Calculated properties

| Crystal | Symmetry | Case | Functional | Remark | Result |
|---|---|---|---|---|---|
| rhodium silicide (RhSi) | P213, cubic | B20 structure, tension along [100], transverse stresses relaxed | r2SCAN meta-GGA | - | minimum eigenvalue of the acoustic tensor at 5% tensile strain 26.0 GPa |
| M-phase (P21/c) ZrO2 (001) film with 6 layers of metal ions and vacuum on both sides | - | (2×1) surface supercell, unpassivated, 1 La_Zr + 1 F_O per 54 Å², dopants in the central layers | r2SCAN+rVV10 | not checked against measurements | minimum separation d_min between lanthanum and fluorine atoms 2.42 angstrom; average bond vector change in regions remote from the dopants 0.07 angstrom |